Formula, Space group, Case, Theory, Remark, ΔE_sub [eV]
Mg3Cd2HgS6, Cm, "Au on the Cd site (site 2 of 2), 1 in every 6 substituted", GGA-PBEsol, -, 2.43
Cu2CdGeS3Te, Cm, "Cl substituting for S (site 1 of 2), 1 in 12", vdW-DF2, doubtful: it includes the strain energy of another functional's geometry, -0.30
PdNb2S6, C2/m, "Te on the S site (site 2 of 3), 1 in every 18 substituted", r2SCAN+D3(BJ)-ATM, -, 1.08
Sc5Ge3, Fmmm, "Mo on the Sc site (14-fold site), 1 in every 20 substituted", GGA-PBEsol, -, 0.80
NbWIr6, P-6m2, "Ti on the W site, 1 in every 6 substituted", SevenNet-0 (machine-learned potential), -, -2.21
Y5Sb3, P63/mcm, "Pb on the Sb site, 1 in every 12 substituted", PET-OMat-S (machine-learned potential), -, 0.99
BaAu3Ge, C2/m, "Al on the Ge site, 1 in every 6 substituted", SG4, doubtful: it includes the strain energy of another functional's geometry, -0.21
Si2GeSn, Fmm2, "In on the Si site, 1 in every 16 substituted", WC, doubtful: it includes the strain energy of another functional's geometry, 0.31
stannite Cu2HgGeS4, I-42m, "Mn substituting for Cu, 1 in 8", AM05, doubtful: it includes the strain energy of another functional's geometry, 0.60
FrAt, Pm-3m, "I substituting for At, 1 in 16", HSE, -, 0.15
La4BiAs2Se, P2/m, "Sb substituting for Bi, 1 in 4", r²SCAN, -, -0.56
Ca4Cu, P-1, "Ag on the Cu site, 1 in every 6 substituted", PET-OMAD-S (machine-learned potential), doubtful, -0.43
Y2CrAgC, P4/mmm, "Lu on the Y site, 1 in every 12 substituted", GGA-PBEsol, -, 0.01
WPt3, P63/mmc, "Ta substituting for W, 1 in 6", r2SCAN+SOC, doubtful: it includes the strain energy of another functional's geometry, -2.19
titanium trialuminide, C2/m, "Sc on the Ti site, 1 in every 9 substituted", MACE-MPA-0 (machine-learned potential), -, 0.25
Ta3MoN4, P2/m, "C on the N site (next to 1 Mo and 5 Ta), 1 in every 16 substituted", r2SCAN+SOC, doubtful: it includes the strain energy of another functional's geometry, 1.13
Ga3Al2P2As3, Cm, "Si on the Al site (site 2 of 2), 1 in every 6 substituted", mBEEF, doubtful: it includes the strain energy of another functional's geometry, 2.34
Nb2ZnAl3, P63/mmc, "Ni on the Zn site, 1 in every 6 substituted", r²SCAN, -, -1.48
Mg3Nb6O11, P-3m1, "Ti on the Nb site, 1 in every 12 substituted", SevenNet-l3i5+D3(BJ) (machine-learned potential), -, -1.25
Pt2Ni3CuAl6, Cm, "Co on the Pt site (next to 8 Al, 1 Cu, 4 Ni and 1 Pt), 1 in every 6 substituted", HSE, doubtful: it includes the strain energy of another functional's geometry, 1.76
PdCoGe, P-62m, "Mn substituting for Co, 1 in 9", GGA-PBEsol, not the ground state, -0.52
SrLa2ZrO6, R3, "Ta on the Zr site, 1 in every 4 substituted", HSE, -, 2.98
antiperovskite Y3AlC, -, "B on the C site, 1 in every 8 substituted", r²SCAN, -, 1.88
Mg2Zn5O7, Imm2, "Al on the Zn site (site 1 of 3), 1 in every 10 substituted", r²SCAN, doubtful, -2.54